Simulation summary

We ran r2SCAN on the midpoint of the slip by 1/2[1-11] on (110) in W in Im-3m (in a short supercell) (remark: not checked against measurements) and found that its generalized stacking fault energy is 1951 mJ/m².